Computed values

formula & case & method & remark & result \\
\hline
Al2SiO5-covered GaN(0001) & Ga atom (bonded to 4 N at 1.86 to 1.98 Å; 1.9 Å from the defect's centre; 1.7 Å into the GaN from the interface at the N face (000-1) of GaN) at an N dangling bond (backed by three Ga) (charge -1; 1.1 Å into the GaN from the interface at the N face (000-1) of GaN) in a stack & r2SCAN ΔSCF on HSE06 geometries & atoms' shifts narrowly missed their lab check; one small model of the interface & Ga 2p BE shift vs. the same atom without the defect -0.98 eV \\
bare anatase TiO2(101) & Ta atom (in C8H24N4Ta; bonded to 4 N, and to 3 O of the surface) of the adsorbed product of the step Ta(NMe2)5 → Ta(NMe2)4* + NMe2*, coverage 0.86 per nm² & r2SCAN ΔSCF on r2SCAN+rVV10 geometries & not checked against measurements; the product may have lower forms; less sure for a transition metal in a compound & Ta 4f7/2 XPS shift relative to Ta bonded to 5 N in pentakis(dimethylamido)tantalum vapor 2.18 eV; initial-state part of the Ta 4f7/2 shift (relative to Ta bonded to 5 N in gaseous Ta(NMe2)5) 3.30 eV; final-state (screening) part of the Ta 4f7/2 shift (relative to Ta bonded to 5 N in gaseous Ta(NMe2)5) -1.12 eV \\